Calculated properties

RPBE on r2SCAN geometries run on IrSi (No. 62), vanadium at the Ir position, element-rich limits at μi = μi(pure element) or where a vacancy formation energy reaches zero, other compounds neglected (remark: not checked against measurements) finished: solution energy (Ir-rich, V from bulk V) = 0.66 eV, solution energy (Si-rich, V from bulk V) = -0.66 eV
optB86b-vdW on r2SCAN geometries run on V2N (P-31m), interstitial Pd (remark: not checked against measurements) finished: solution energy (against bulk Pd) = 4.97 eV
RPBE on rescaled r2SCAN geometries run on NbC (No. 225), F at an interstitial site (F_i), minimum-energy configuration, F uptake from F2 gas (remark: not checked against measurements; the defect's cell may have distorted, which slightly raises its energy) finished: solution energy (without zero-point energy) = 1.77 eV, solution energy (with zero-point energy from r2SCAN) = 1.79 eV
r2SCAN meta-GGA run on interstitial Mo in amorphous Y2O3, defect charge +2, EF at mid-gap, mean over cells (lowest-energy site in each) (remark: not checked against measurements; a learned potential made the glass; an electronic state is unsure; the glass settled further in some cells) finished: solution energy (against bulk Mo) = 1.38 eV, solution energy (against a free Mo atom) = -4.23 eV
RPBE on r2SCAN geometries run on Ta (Im-3m), interstitial Zn (remark: not checked against measurements) finished: solution energy (against bulk Zn) = 3.86 eV
r2SCAN+rVV10 on r2SCAN geometries run on sp²-bonded a-BN with one extra Ni atom, charge state q = 0, lowest-energy site per supercell, averaged over supercells (remark: not checked against measurements; the glass is a bond-switching model; the glass settled further in some cells) finished: solution energy (against bulk Ni) = 1.01 eV, solution energy (against a free Ni atom) = -3.84 eV
PBEsol on r2SCAN geometries run on Ni3Si (Pm-3m), interstitial Re (remark: not checked against measurements; it pushes an atom of Ni off its site) finished: solution energy (against bulk Re) = 5.12 eV
DD-PBE0 on r2SCAN geometries run on an extra Pt atom in amorphous HfO2, charge 0, mean over cells' lowest sites (remark: not checked against measurements; a learned potential made the glass; the glass settled further in some cells) finished: solution energy (against a free Pt atom) = -2.78 eV
r2SCAN meta-GGA run on Ti3SiC2 (No. 194), Os at an interstitial site (Os_i) (remark: not checked against measurements) finished: solution energy (against bulk Os) = 0.86 eV
r2SCAN meta-GGA run on IrO2 (No. 136), Ti at an interstitial site (Ti_i) (remark: not checked against measurements) finished: solution energy (against bulk Ti) = -2.17 eV
r2SCAN meta-GGA run on RhSi (Pnma), interstitial Ag (remark: not checked against measurements; it pushes an atom of Rh off its site) finished: solution energy (against bulk Ag) = 4.08 eV
optB86b-vdW on r2SCAN geometries run on TiSi (No. 62), Be at an interstitial site (Be_i) (remark: not checked against measurements) finished: solution energy (against bulk Be) = 1.91 eV
PBEsol on r2SCAN geometries run on extra Pt atom in amorphous fluorosilicate glass (SiOF) with 7% F, defect charge +2, EF at mid-gap, mean over cells (lowest-energy site in each) (remark: not checked against measurements; the glass is a bond-switching model) finished: solution energy (against bulk Pt) = 6.92 eV, solution energy (against a free Pt atom) = 0.50 eV
HSE06 on r2SCAN geometries run on interstitial Pb in amorphous Si3N4, charge state q = 0, lowest-energy site per supercell, averaged over supercells (remark: not checked against measurements; a learned potential made the glass; the guest binds to a flaw of the glass in some cells) finished: solution energy (against a free Pb atom) = -1.06 eV
r2SCAN meta-GGA run on interstitial K in amorphous Ta3N5, defect charge +1, EF at mid-gap, mean over cells (lowest-energy site in each) (remark: not checked against measurements; a learned potential made the glass; the glass settled further in some cells) finished: solution energy (against bulk K) = -2.14 eV, solution energy (against a free K atom) = -2.99 eV
PBEsol on r2SCAN geometries run on Nb2N (No. 162), Be at the N position (BeN), lowest of the nonequivalent sites, elemental-reference or zero-vacancy-energy bounds for the rich limits, equilibrium with other compounds disregarded (remark: not checked against measurements) finished: solution energy (Nb-rich, Be from bulk Be) = 1.08 eV, solution energy (N-rich, Be from bulk Be) = 4.29 eV
PBEsol on r2SCAN geometries run on NiSi (No. 62), K at the Si position (KSi) (remark: not checked against measurements) finished: solution energy (against bulk K and bulk Si) = 4.90 eV
PBEsol on r2SCAN geometries run on an extra Be atom in amorphous Ta4N, relaxed from the largest voids, mean over sites (remark: not checked against measurements; a learned potential made the glass) finished: solution energy (against bulk Be) = -0.77 eV
RPBE on r2SCAN geometries run on HfC (No. 225), Rh at the Hf position (RhHf) (remark: not checked against measurements) finished: solution energy (against bulk Rh and bulk Hf) = 4.30 eV
optB86b-vdW on r2SCAN geometries run on AlOs (No. 221), Au at the Os position (AuOs), element-rich limits at μi = μi(pure element) or where a vacancy formation energy reaches zero, other compounds neglected (remark: not checked against measurements) finished: solution energy (Os-rich, Au from bulk Au) = -0.26 eV, solution energy (Al-rich, Au from bulk Au) = -1.00 eV
r2SCAN+rVV10 on r2SCAN geometries run on excess Sn atom dissolved in methylated organosilicate (SiCOH), one –CH3 per Si, defect charge +1, EF at mid-gap, mean over cells (lowest-energy site in each) (remark: not checked against measurements; the glass is a bond-switching model) finished: solution energy (against bulk Sn) = 2.63 eV, solution energy (against a free Sn atom) = -0.76 eV
RPBE run on Co (No. 194), C at an interstitial site (C_i), ferromagnetic, lowest-energy site, C coordinated by 6 Co, C referenced to diamond (remark: this method missed its lab check on heats of solution) finished: solution energy (without zero-point energy) = 0.74 eV
RPBE on r2SCAN geometries run on MoC (No. 187), Fe at the C position (FeC) (remark: not checked against measurements) finished: solution energy (against bulk Fe and diamond) = 4.42 eV
PBEsol on r2SCAN geometries run on interstitial Ti in amorphous In2O3, defect charge +4, EF at mid-gap, mean over cells (lowest-energy site in each) (remark: not checked against measurements; a learned potential made the glass) finished: solution energy (against bulk Ti) = -9.63 eV, solution energy (against a free Ti atom) = -15.45 eV